First-principles data

binary-encounter-Bethe (BEB) theory on G0W0 levels//ωB97X-D3(BJ) predicts that gaseous SbMe2(NEtMe) (name: (ethylmethylamido)dimethylantimony) (remark: not checked against measurements) has an electron energy at which the ionization cross section peaks of 68 eV. binary-encounter-Bethe (BEB) theory on G0W0 levels//ωB97X-D3(BJ) gives gaseous GaCl2(NC4H8) (name: dichloro(pyrrolidino)gallium) (remark: not checked against measurements) an electron energy at which the ionization cross section peaks of 74 eV. binary-encounter-Bethe (BEB) theory on G0W0 levels//ωB97X-D3(BJ) predicts that gaseous Zn(CF3) (name: (trifluoromethyl)zinc) (remark: not checked against measurements) has an electron energy at which the ionization cross section peaks of 111 eV. binary-encounter-Bethe (BEB) theory on G0W0 levels//ωB97X-D3(BJ) predicts that gaseous Si(NEt2) (name: (diethylamido)silicon) (remark: not checked against measurements) has an electron energy at which the ionization cross section peaks of 67 eV. binary-encounter-Bethe (BEB) theory on G0W0 levels//ωB97X-D3(BJ) predicts that gaseous CCl3Br (name: bromotrichloromethane) (remark: not checked against measurements) has an electron energy at which the ionization cross section peaks of 68 eV. binary-encounter-Bethe (BEB) theory on G0W0 levels//ωB97X-D3(BJ) predicts that gaseous SiMeF3 (name: trifluoro(methyl)silane) (remark: not checked against measurements) has an electron energy at which the ionization cross section peaks of 102 eV. binary-encounter-Bethe (BEB) theory on G0W0 levels//ωB97X-D3(BJ) predicts that gaseous Sb(vinyl) (name: vinylantimony) (remark: not checked against measurements) has an electron energy at which the ionization cross section peaks of 58 eV. binary-encounter-Bethe (BEB) theory on G0W0 levels//ωB97X-D3(BJ) gives gaseous B2H6 (name: diborane) (remark: not checked against measurements) an electron energy at which the ionization cross section peaks of 68 eV. binary-encounter-Bethe (BEB) theory on G0W0 levels//ωB97X-D3(BJ) predicts that gaseous Zn(SiH3)2 (name: bis(silyl)zinc) (remark: not checked against measurements) has an electron energy at which the ionization cross section peaks of 60 eV. binary-encounter-Bethe (BEB) theory on G0W0 levels//ωB97X-D3(BJ) predicts that gaseous Mg(SMe)2 (name: bis(methanethiolato)magnesium) (remark: not checked against measurements) has an electron energy at which the ionization cross section peaks of 60 eV. binary-encounter-Bethe (BEB) theory on G0W0 levels//ωB97X-D3(BJ) predicts that gaseous ZnMe(OtBu) (name: (tert-butoxo)(methyl)zinc) (remark: not checked against measurements) has an electron energy at which the ionization cross section peaks of 80 eV. binary-encounter-Bethe (BEB) theory on G0W0 levels//ωB97X-D3(BJ) predicts that gaseous SiCpMe3 (name: (cyclopentadienyl)trimethylsilane) (remark: not checked against measurements) has an electron energy at which the ionization cross section peaks of 69 eV.